Relaxed structures from a DFT study of Cd on Al's site at the Sb core of the 90° Shockley partial in AlSb (F-43m)

They can include metastable forms and reference structures, such as a clean host or a free molecule. Learned potentials proposed many of the starting structures, and made any amorphous part.

The defect in the dipole's cell (Al287CdSb288, charge -2, net moment 1 μB), relaxed in r2SCAN:
576
Lattice="21.3824 -21.4636 0.0156 23.9224 21.4636 -0.0279 0 0 17.4789" pbc="T T T"
Sb 22.256 -18.338 0.029
Al 24.752 -17.435 0.025
Sb 24.639 -14.757 0.014
Sb 17.074 -14.746 0.018
Al 19.599 -13.852 0.019
Al 27.125 -13.819 0.005
Sb 11.956 -11.18 0.023
Sb 19.564 -11.169 0.014
Al 22.09 -10.28 0.009
Sb 22.126 -7.601 0.007
Al 32.137 -6.753 0.011
Al 9.37 -6.667 0.023
Al 17.089 -6.694 0.003
Al 24.65 -6.701 0
Sb 32.196 -4.081 0.003
Sb 9.277 -3.988 0.025
Sb 24.781 -4.021 -0.004
Al 4.177 -3.122 0.026
Al 19.785 -3.129 0
Sb 20.157 -0.468 -0.003
Sb 23.011 3.124 0.001
Sb 38.63 3.084 0.038
Sb 15.635 3.26 -0.009
Al 25.548 4.034 -0.001
Al 41.136 4.036 0.017
Al 18.127 4.08 0
Sb 33.329 6.639 0.009
Sb 18.205 6.735 0.001
Sb 25.692 6.711 -0.002
Al 20.706 7.617 -0.003
Al 28.237 7.59 -0.008
Al 35.871 7.567 -0.005
Sb 20.727 10.284 0.003
Sb 28.267 10.277 0.002
Al 15.721 11.12 0.017
Al 23.234 11.183 -0.003
Al 30.796 11.19 0.02
Sb 23.191 13.858 0
Sb 30.767 13.874 0.006
Al 18.187 14.675 -0.008
Al 25.702 14.755 -0.002
Sb 25.587 17.431 -0.004
Al 20.552 18.312 -0.006
Sb 3.805 -0.454 0.115
Al 8.663 0.43 0.068
Al 1.262 0.455 0.06
Al 33.346 3.922 0.064
Sb 15.695 13.776 0.056
Al 34.725 -3.297 0.189
Al 15.095 0.672 0.319
Sb 35.268 -0.698 0.703
Al 12.732 0.661 1.404
Sb 13.32 -3.894 2.022
Sb 37.888 -0.67 1.968
Al 13.259 -6.601 2.12
Sb 31.326 -0.498 2.091
Al 26.476 0.463 2.098
Sb 11.94 3.17 2.058
Al 7.072 4.077 2.145
Al 14.384 4.148 2.147
Al 9.478 7.631 2.119
Sb 18.508 -18.326 2.219
Al 21.013 -17.422 2.216
Sb 20.875 -14.748 2.202
Sb 28.368 -14.726 2.172
Al 15.752 -13.897 2.203
Al 23.387 -13.857 2.197
Sb 15.747 -11.19 2.193
Sb 23.345 -11.181 2.19
Sb 30.829 -11.182 2.163
Al 33.349 -10.362 2.176
Al 18.287 -10.284 2.2
Al 25.853 -10.277 2.188
Al 10.695 -10.239 2.212
Sb 33.337 -7.718 2.178
Sb 18.329 -7.593 2.203
Sb 25.881 -7.605 2.183
Sb 10.707 -7.522 2.203
Al 20.872 -6.705 2.193
Al 28.395 -6.72 2.174
Sb 5.494 -3.993 2.22
Sb 21.008 -4.024 2.197
Sb 28.493 -4.044 2.167
Al 38.263 -3.311 2.198
Al 31.007 -3.173 2.18
Al 15.965 -3.07 2.162
Al 23.553 -3.113 2.177
Sb 23.91 -0.447 2.163
Al 19.038 0.442 2.217
Al 42.799 0.468 2.187
Sb 4.614 3.115 2.192
Sb 19.29 3.117 2.189
Sb 26.84 3.127 2.161
Al 37.189 3.88 2.197
Al 21.798 4.028 2.19
Al 29.432 3.984 2.157
Sb 37.133 6.606 2.18
Sb 21.927 6.704 2.185
Sb 29.512 6.679 2.175
Sb 14.454 6.789 2.18
Al 16.967 7.606 2.187
Al 24.445 7.611 2.183
Al 32.072 7.553 2.207
Sb 16.976 10.259 2.199
Sb 24.483 10.29 2.187
Sb 32.091 10.267 2.195
Al 19.472 11.162 2.19
Al 27.008 11.187 2.186
Sb 19.428 13.829 2.195
Sb 26.98 13.871 2.187
Al 21.92 14.74 2.185
Al 29.503 14.789 2.195
Sb 21.8 17.411 2.183
Al 24.289 18.326 2.178
Sb 23.939 20.998 2.193
Al 35.837 -6.875 2.288
Al 8.021 -3.042 2.251
Sb 16.546 -0.451 2.256
Al 5.118 0.46 2.272
Sb 34.536 3.03 2.316
Sb 35.802 -4.232 2.4
Sb 7.717 -0.368 2.422
Al 33.79 0.443 2.586
Sb 12.77 -0.407 3.935
Sb 14.504 -7.524 4.342
Sb 32.084 -4.262 4.343
Al 27.297 -3.126 4.349
Al 12.162 -3.005 4.267
Sb 27.596 -0.456 4.322
Sb 41.49 -0.465 4.307
Al 30.114 0.445 4.254
Al 38.896 0.44 4.292
Sb 15.548 3.11 4.312
Al 10.74 4.116 4.268
Sb 10.723 6.771 4.291
Sb 22.268 -18.337 4.398
Al 24.763 -17.434 4.394
Sb 17.066 -14.762 4.384
Sb 24.631 -14.764 4.382
Al 19.594 -13.866 4.384
Al 27.129 -13.867 4.372
Sb 11.958 -11.193 4.391
Sb 19.563 -11.184 4.378
Sb 27.077 -11.201 4.369
Al 22.088 -10.291 4.374
Al 29.58 -10.329 4.353
Al 14.484 -10.237 4.369
Sb 29.572 -7.676 4.359
Sb 22.127 -7.612 4.37
Al 32.093 -6.895 4.362
Al 17.067 -6.661 4.386
Al 24.647 -6.705 4.365
Al 9.452 -6.548 4.394
Sb 39.471 -4.099 4.425
Sb 17.166 -3.972 4.394
Sb 24.774 -4.029 4.357
Sb 9.483 -3.815 4.399
Al 4.143 -3.129 4.391
Al 19.758 -3.109 4.379
Sb 3.778 -0.459 4.389
Al 15.269 0.423 4.412
Al 1.249 0.457 4.381
Al 22.709 0.454 4.384
Sb 23.044 3.123 4.363
Sb 30.667 3.086 4.38
Sb 38.567 3.105 4.37
Sb 8.246 3.255 4.362
Al 18.047 4.008 4.362
Al 25.588 4.027 4.352
Al 41.107 4.019 4.359
Sb 33.32 6.638 4.428
Sb 18.17 6.682 4.372
Sb 25.709 6.711 4.36
Al 13.217 7.639 4.362
Al 20.676 7.587 4.368
Al 28.252 7.603 4.36
Al 35.874 7.552 4.377
Sb 13.209 10.284 4.366
Sb 20.709 10.26 4.373
Sb 28.295 10.297 4.364
Al 15.731 11.099 4.395
Al 23.215 11.171 4.371
Al 30.834 11.215 4.374
Sb 15.714 13.742 4.435
Sb 23.174 13.846 4.372
Sb 30.839 13.925 4.367
Al 18.181 14.698 4.391
Al 25.684 14.745 4.368
Sb 25.562 17.42 4.365
Al 20.538 18.331 4.362
Sb 20.15 -0.448 4.451
Al 33.298 3.928 4.492
Al 34.512 -3.316 4.565
Al 8.831 0.666 4.704
Sb 34.004 -0.694 5.038
Al 11.188 0.654 5.786
Sb 31.373 -0.68 6.309
Sb 11.915 3.167 6.436
Sb 30.83 -11.189 6.537
Al 28.37 -6.761 6.546
Al 13.255 -6.603 6.549
Sb 28.435 -4.097 6.541
Sb 21.022 -4.031 6.548
Sb 13.311 -3.893 6.54
Al 30.952 -3.307 6.521
Al 23.566 -3.12 6.548
Sb 37.872 -0.495 6.531
Al 26.46 0.475 6.534
Al 42.753 0.451 6.513
Sb 19.264 3.107 6.548
Sb 26.822 3.138 6.548
Al 14.406 4.039 6.51
Al 21.786 4.012 6.538
Sb 14.439 6.706 6.529
Sb 21.922 6.692 6.549
Al 9.483 7.618 6.493
Al 24.443 7.596 6.545
Sb 24.48 10.276 6.55
Al 27.005 11.17 6.55
Sb 26.968 13.851 6.547
Al 29.489 14.761 6.542
Al 24.287 18.337 6.548
Sb 23.943 21.013 6.533
Sb 18.472 -18.338 6.573
Al 20.987 -17.439 6.575
Sb 20.86 -14.761 6.574
Sb 28.364 -14.721 6.573
Al 15.793 -13.852 6.571
Al 23.375 -13.871 6.568
Sb 15.767 -11.159 6.551
Sb 23.33 -11.194 6.563
Al 18.304 -10.275 6.562
Al 25.839 -10.295 6.551
Al 33.339 -10.335 6.566
Al 10.697 -10.247 6.578
Sb 33.326 -7.69 6.574
Sb 18.346 -7.593 6.554
Sb 25.857 -7.626 6.552
Sb 10.707 -7.53 6.574
Al 35.835 -6.857 6.622
Al 20.886 -6.707 6.555
Sb 5.466 -4.028 6.561
Al 38.195 -3.171 6.585
Al 7.981 -3.066 6.563
Al 15.922 -3.039 6.601
Sb 23.933 -0.457 6.557
Al 4.896 0.448 6.613
Al 18.825 0.449 6.617
Sb 4.607 3.124 6.568
Al 29.396 4.017 6.553
Al 37.281 4 6.592
Al 7.074 4.083 6.575
Sb 29.5 6.704 6.556
Sb 37.19 6.691 6.565
Al 16.945 7.579 6.559
Al 32.056 7.583 6.6
Sb 16.967 10.239 6.581
Sb 32.085 10.287 6.567
Al 19.465 11.147 6.56
Sb 19.429 13.813 6.569
Al 21.915 14.75 6.555
Sb 21.796 17.427 6.552
Sb 35.792 -4.217 6.683
Sb 7.383 -0.445 6.658
Sb 34.735 3.09 6.657
Sb 16.215 -0.367 6.769
Al 35.391 0.485 6.952
Sb 11.154 -0.432 8.297
Al 11.795 -3.03 8.627
Al 30.364 0.447 8.612
Al 10.752 4.103 8.633
Al 27.118 -13.828 8.744
Sb 27.081 -11.168 8.74
Al 14.493 -10.27 8.743
Al 22.087 -10.283 8.748
Al 29.592 -10.303 8.722
Sb 14.537 -7.573 8.711
Sb 22.124 -7.603 8.747
Sb 29.598 -7.644 8.733
Al 17.09 -6.695 8.742
Al 24.648 -6.703 8.741
Sb 32.143 -4.136 8.743
Sb 17.222 -4.018 8.735
Sb 24.779 -4.024 8.738
Al 19.787 -3.13 8.737
Al 27.309 -3.115 8.729
Sb 20.159 -0.469 8.731
Sb 27.76 -0.457 8.657
Sb 41.608 -0.466 8.726
Al 39.065 0.404 8.747
Al 22.685 0.455 8.715
Sb 8.31 3.119 8.728
Sb 23.012 3.122 8.726
Sb 30.704 3.106 8.712
Sb 15.636 3.261 8.731
Al 25.548 4.032 8.722
Al 41.112 4.028 8.739
Al 18.127 4.08 8.739
Sb 18.205 6.735 8.743
Sb 25.692 6.709 8.734
Sb 10.716 6.755 8.676
Al 13.223 7.602 8.713
Al 20.706 7.617 8.736
Al 28.237 7.589 8.75
Sb 13.215 10.252 8.72
Sb 20.727 10.284 8.744
Sb 28.268 10.276 8.739
Al 23.233 11.186 8.736
Al 30.798 11.188 8.748
Sb 23.188 13.861 8.737
Sb 30.768 13.872 8.734
Al 18.168 14.709 8.742
Al 25.699 14.757 8.734
Sb 25.583 17.433 8.729
Al 20.526 18.324 8.737
Sb 22.248 -18.342 8.765
Al 24.744 -17.44 8.763
Sb 17.069 -14.751 8.762
Sb 24.631 -14.764 8.753
Al 19.594 -13.856 8.761
Sb 11.957 -11.185 8.769
Sb 19.562 -11.173 8.753
Al 32.106 -6.791 8.754
Al 9.371 -6.668 8.76
Sb 39.445 -4.093 8.756
Sb 9.278 -3.988 8.763
Al 4.173 -3.121 8.76
Sb 3.788 -0.454 8.841
Al 1.236 0.449 8.777
Al 8.665 0.43 8.806
Sb 38.606 3.076 8.756
Al 33.337 3.916 8.818
Sb 33.327 6.636 8.778
Al 35.871 7.559 8.759
Al 15.718 11.127 8.762
Sb 15.686 13.783 8.805
Al 34.645 -3.305 8.892
Al 15.095 0.673 9.057
Sb 35.035 -0.727 9.271
Al 12.733 0.662 10.143
Sb 13.322 -3.89 10.76
Al 26.46 0.458 10.84
Sb 11.942 3.171 10.798
Sb 18.486 -18.329 10.95
Al 20.994 -17.428 10.95
Sb 20.871 -14.752 10.941
Sb 28.368 -14.727 10.911
Al 15.74 -13.901 10.947
Al 23.382 -13.861 10.936
Sb 15.748 -11.191 10.935
Sb 23.341 -11.185 10.93
Sb 30.83 -11.181 10.903
Al 33.35 -10.356 10.918
Al 18.286 -10.285 10.939
Al 25.849 -10.281 10.929
Sb 33.339 -7.713 10.92
Sb 18.329 -7.594 10.943
Sb 25.876 -7.61 10.925
Sb 10.708 -7.515 10.941
Al 20.871 -6.706 10.933
Al 28.389 -6.725 10.916
Al 13.261 -6.595 10.859
Sb 28.488 -4.051 10.914
Sb 21.005 -4.026 10.936
Al 31.001 -3.171 10.924
Al 38.239 -3.168 10.949
Al 15.967 -3.068 10.899
Al 23.549 -3.116 10.918
Sb 37.77 -0.554 10.857
Sb 23.897 -0.45 10.9
Sb 31.318 -0.499 10.88
Al 42.798 0.464 10.915
Sb 4.61 3.114 10.929
Sb 19.293 3.116 10.924
Sb 26.805 3.124 10.889
Al 37.189 3.848 10.931
Al 21.802 4.025 10.922
Al 29.388 3.975 10.92
Al 7.069 4.075 10.884
Al 14.386 4.15 10.888
Sb 37.131 6.59 10.936
Sb 21.929 6.701 10.922
Sb 29.519 6.676 10.92
Sb 14.454 6.791 10.921
Al 9.477 7.632 10.859
Al 16.967 7.609 10.928
Al 24.447 7.609 10.922
Sb 16.975 10.264 10.942
Sb 24.486 10.289 10.923
Sb 32.085 10.293 10.924
Al 19.47 11.168 10.927
Al 27.01 11.189 10.924
Sb 19.425 13.834 10.927
Sb 26.98 13.872 10.922
Al 21.918 14.745 10.922
Al 29.504 14.788 10.927
Sb 21.797 17.415 10.915
Al 24.285 18.327 10.912
Sb 23.94 20.999 10.92
Al 10.696 -10.23 10.955
Al 35.826 -6.822 11.024
Sb 5.493 -3.993 10.953
Al 8.02 -3.041 10.987
Sb 16.547 -0.449 10.992
Al 19.041 0.442 10.953
Al 5.109 0.458 11
Sb 34.598 2.989 10.975
Al 32.076 7.586 10.974
Sb 35.795 -4.177 11.111
Sb 7.711 -0.368 11.156
Al 33.811 0.443 11.29
Sb 12.772 -0.405 12.675
Al 12.163 -3.002 13.005
Al 30.037 0.444 12.994
Al 39.037 0.446 12.996
Al 10.74 4.118 13.008
Sb 10.725 6.774 13.032
Sb 22.258 -18.337 13.133
Al 24.756 -17.436 13.131
Sb 17.071 -14.759 13.124
Sb 24.631 -14.764 13.121
Al 19.595 -13.864 13.124
Al 27.129 -13.866 13.111
Sb 11.975 -11.165 13.13
Sb 19.564 -11.183 13.118
Sb 27.078 -11.2 13.109
Al 22.088 -10.292 13.115
Al 29.582 -10.325 13.093
Al 14.492 -10.218 13.108
Sb 29.576 -7.673 13.1
Sb 22.123 -7.616 13.112
Sb 14.511 -7.509 13.081
Al 32.097 -6.883 13.101
Al 17.072 -6.654 13.125
Al 24.641 -6.712 13.107
Al 9.452 -6.542 13.132
Sb 32.098 -4.252 13.085
Sb 39.478 -4.084 13.126
Sb 17.168 -3.967 13.133
Sb 24.76 -4.041 13.102
Sb 9.482 -3.809 13.137
Al 4.145 -3.132 13.127
Al 19.757 -3.107 13.118
Al 27.281 -3.147 13.094
Sb 3.784 -0.461 13.123
Sb 27.548 -0.486 13.069
Sb 41.599 -0.457 13.096
Al 1.257 0.458 13.109
Al 22.702 0.455 13.124
Sb 30.562 3.042 13.113
Sb 15.552 3.11 13.051
Sb 23.035 3.123 13.103
Sb 38.577 3.101 13.124
Sb 8.246 3.256 13.101
Al 18.054 4.006 13.101
Al 25.576 4.027 13.091
Al 41.099 4.023 13.101
Sb 18.172 6.68 13.11
Sb 25.71 6.711 13.099
Al 13.219 7.644 13.102
Al 20.678 7.584 13.105
Al 28.254 7.604 13.097
Al 35.859 7.585 13.111
Sb 13.212 10.29 13.107
Sb 20.713 10.257 13.105
Sb 28.297 10.3 13.103
Al 15.729 11.121 13.132
Al 23.218 11.169 13.107
Al 30.833 11.227 13.112
Sb 23.177 13.845 13.106
Sb 30.837 13.935 13.105
Al 18.183 14.716 13.119
Al 25.686 14.745 13.104
Sb 25.563 17.42 13.099
Al 20.553 18.336 13.103
Sb 20.146 -0.447 13.19
Al 15.272 0.423 13.15
Sb 33.329 6.72 13.165
Sb 15.711 13.768 13.165
Al 34.523 -3.282 13.295
Cd 33.279 3.905 13.256
Al 8.826 0.665 13.44
Sb 34.056 -0.66 13.812
Al 11.186 0.653 14.522
Sb 31.382 -0.658 15.016
Sb 37.967 -0.509 15.221
Sb 11.915 3.167 15.174
Al 14.407 4.037 15.249
Al 9.485 7.623 15.233
Sb 18.477 -18.332 15.319
Al 20.99 -17.434 15.319
Sb 20.867 -14.756 15.313
Sb 28.366 -14.719 15.312
Al 15.787 -13.85 15.305
Al 23.38 -13.867 15.308
Sb 15.769 -11.156 15.288
Sb 23.335 -11.19 15.303
Sb 30.834 -11.182 15.277
Al 18.305 -10.274 15.301
Al 25.844 -10.291 15.291
Al 33.344 -10.325 15.306
Al 10.696 -10.234 15.312
Sb 33.338 -7.677 15.311
Sb 18.345 -7.592 15.294
Sb 25.865 -7.622 15.293
Sb 10.707 -7.52 15.314
Al 28.379 -6.754 15.287
Al 20.884 -6.707 15.296
Al 13.256 -6.596 15.288
Sb 28.454 -4.092 15.283
Sb 5.466 -4.027 15.303
Sb 21.016 -4.032 15.29
Sb 13.311 -3.888 15.28
Al 30.971 -3.28 15.255
Al 38.239 -3.184 15.304
Al 7.98 -3.065 15.303
Al 23.558 -3.121 15.289
Al 15.923 -3.036 15.341
Sb 23.915 -0.458 15.301
Al 26.436 0.478 15.273
Al 42.845 0.467 15.263
Sb 4.604 3.125 15.305
Sb 19.267 3.107 15.291
Sb 26.789 3.14 15.3
Al 21.79 4.012 15.284
Al 29.357 4.012 15.263
Al 7.072 4.084 15.313
Sb 14.44 6.705 15.268
Sb 21.922 6.692 15.289
Sb 29.507 6.703 15.288
Sb 37.188 6.691 15.292
Al 16.945 7.58 15.294
Al 24.444 7.595 15.283
Al 32.059 7.62 15.308
Sb 16.968 10.242 15.312
Sb 24.482 10.275 15.289
Sb 32.078 10.318 15.318
Al 19.469 11.142 15.291
Al 27.006 11.171 15.287
Sb 19.438 13.806 15.289
Sb 26.968 13.852 15.287
Al 21.924 14.743 15.293
Al 29.49 14.761 15.285
Sb 21.811 17.418 15.287
Al 24.301 18.334 15.29
Sb 24.007 21.013 15.291
Al 35.844 -6.835 15.361
Sb 35.815 -4.186 15.419
Sb 7.382 -0.444 15.398
Al 4.894 0.448 15.353
Al 18.826 0.45 15.359
Al 37.3 3.995 15.351
Sb 16.216 -0.365 15.51
Sb 34.815 3.029 15.49
Al 35.526 0.475 15.74
Sb 11.152 -0.431 17.036
Al 30.357 0.458 17.307
Sb 14.536 -7.571 17.45
Al 11.794 -3.03 17.367
Sb 27.757 -0.452 17.385
Al 39.162 0.435 17.379
Sb 30.71 3.115 17.419
Al 10.751 4.102 17.371
Sb 10.716 6.755 17.415
Sb 27.093 -11.155 17.479
Al 14.493 -10.268 17.477
Al 29.605 -10.284 17.462
Sb 29.624 -7.618 17.472
Sb 39.481 -4.132 17.469
Sb 17.22 -4.017 17.475
Al 27.31 -3.111 17.459
Sb 41.674 -0.471 17.458
Al 22.682 0.458 17.463
Sb 8.308 3.119 17.466
Al 13.223 7.601 17.45
Sb 13.216 10.251 17.458
